First-principles data

We ran LDA on rhombohedral Hg2CaSrO4 in No. 166 and found that its magnetic moment per atom is 0.00 μ_B/atom.
We ran RPBE on an orthorhombic FeThC2(113) slab in No. 38 and found that its RPBE adsorption energy of N is -1.62 eV.
When hexagonal Be3Ru2Ca in No. 191 is calculated with r2SCAN, the formation energy is -0.17 eV/atom.
When silicon-doped AlSb with a dopant concentration of 10^18.5 cm⁻³, grown at 525 °C and anion share 0.2 is calculated with VASP (PBEsol), the log10 of the free hole concentration p in cm⁻³ is 18.50, the common logarithm of the compensating charge per cubic centimetre is 14.79 and the chemical-potential supersaturation is -0.123 eV.
When La2Ti2Ge2H3 in I4/mmm is calculated with r2SCAN+rVV10, the magnetic moment per atom is 0.00 μ_B/atom.
When hexagonal SrOHCl in No. 186 is calculated with r2SCAN, the calculated density is 3.13 g/cm³, the energy relative to competing phases is -49 meV/atom and the cohesive energy is 4.42 eV/atom.
When Ni4As3Te2 in R3m is calculated with r2SCAN, the calculated band-gap energy is 0.00 eV.
When the (112) surface of ThNi2B2C in I4/mmm is calculated with RPBE, the RPBE adsorption energy of C is 2.64 eV.
We ran RPBE on the (10-14) surface of TiTaC2 in R-3m and found that its RPBE adsorption energy of Cl is -0.77 eV, its OH adsorption energy (RPBE) is -0.26 eV and its RPBE adsorption energy of Cl relative to that of OH is -0.51 eV.
When tetragonal TaAg2NaTe4 in No. 121 is calculated with r2SCAN+rVV10, the calculated band-gap energy is 1.31 eV.
When a cubic RhYTe(110) slab in No. 216 is calculated with r2SCAN+rVV10, the ionization potential is 3.36 eV.
We ran r2SCAN on ZrSBr in I-4m2 (no spin) and found that its formation energy is -1.69 eV/atom.
When rutile GeO2 in P42/mnm is calculated with r2SCAN+rVV10, the magnetic moment per atom is 0.00 μ_B/atom.
We ran r2SCAN (on a learned potential's structures, which DFT didn't relax again where its forces were small, with any size correction from that potential's own relaxations) on cubic Ca2NH in No. 227 and found that its activation energy for calcium vacancy hopping is 1.45 eV.
When beryllium-doped GaSb with a dopant concentration of 10^20.53 cm⁻³, grown at 700 °C and anion share 0.5 is calculated with our DFT code (r2SCAN), the log10 of the free hole concentration p in cm⁻³ is 20.53.
When an orthorhombic NbO2Br(010) slab in No. 40 is calculated with r2SCAN, the semilocal ionisation potential IP = E_vac − EV is 7.44 eV and the electron affinity χ from a semilocal functional is 5.43 eV.